Computed values

Q: What does r2SCAN give for La₃ZnAlS₇ (space group P6₃)?
A: The in-plane (ab) electron effective mass is 0.91 m0 and the effective electron mass in the c direction is 3.1 m0.

Task: estimate the r2SCAN+U result for CdFe₃(CO₃)₄ (space group P1).
Answer: O 2p electron count per atom (filled states) 4.9 and centre of gravity of the occupied O 2p states with respect to the top of the valence band -5.03 eV

Q: What does r2SCAN give for SrAg₄Au₂ (space group Cmmm)?
A: The volume per atom is 21.1 Å^3/atom.

Task: estimate the r2SCAN result for KCd(NO2)3 (space group R3).
Answer: m* of holes parallel to the (001) plane 1.8 m0 and m_h* (∥ c) 1.9 m0